Simulation summary

Formula	Symmetry	System	Method	Remark	Result
4H-SiC(0001):OH, with a 1:1 ratio of OH to top-layer Si atoms	-	ordered monolayer of the aminosilane C14H16F17NSi (O-H* + R-SiMe2(NMe2) → O-SiMe2R* + HNMe2, R = 1H,1H,2H,2H-perfluorodecyl), 2.04 molecules per nm², 1 per cell	rev-vdW-DF2	on the hexagonally stacked one of this polytype's two terraces; the reference surface relaxed to a lower form	count of tail torsion angles in the gauche state 0 per cell; mean count of surface attachment bonds 1 per molecule; Si–O adsorption bond length (Si of the molecule, O of the surface) 1.67 Å
AlH2Cp adsorbed on Al/Cu-terminated θ-CuAl2(101)	-	-	RPBE//rev-vdW-DF2	the same calculation in rev-vdW-DF2 missed its lab check	formation energy (against AlH2Cp(g)) -0.56 eV; formation energy with Al(s), CH$_4$(g) and H$_2$(g) as reference states 6.60 eV
NiGa	Pm-3m	(110) surface, 16.3 Å slab, relaxed in the 1×1 cell, cut between atomic planes 2.03 Å apart, with Ni and Ga outermost on both sides, for the Ga atom 2.17 Å below the outermost atom	DFT-r2SCAN	-	outward displacement from the ideal bulk position 0.01 Å; lateral atomic relaxation from the bulk-truncated position 0.00 Å; QTAIM atomic charge 0.36 e; nearest Ga–Ni separation 2.401 Å
Al$_2$O$_3$/Al$_{0.25}$Ga$_{0.75}$N(0001) interface	-	Al atom (bonded to 1 O at 1.76 Å, 2 N at 1.85 to 1.87 Å and 1 F at 1.91 Å; bonded to the added F; 0.8 Å into the Al0.25Ga0.75N from the interface at the Ga face (0001) of Al0.25Ga0.75N) at an N vacancy with added F (charge +2; 1.4 Å into the Al0.25Ga0.75N from the interface at the Ga face (0001) of Al0.25Ga0.75N) in a stack	HSE06 ΔSCF	atoms' shifts narrowly missed their lab check; one small model of the interface; the glass has partly ordered; the frozen core made Al's shifts 12% off in test molecules	Al 2p core-level shift (CLS) referenced to the same atom in the defect-free cell 1.58 eV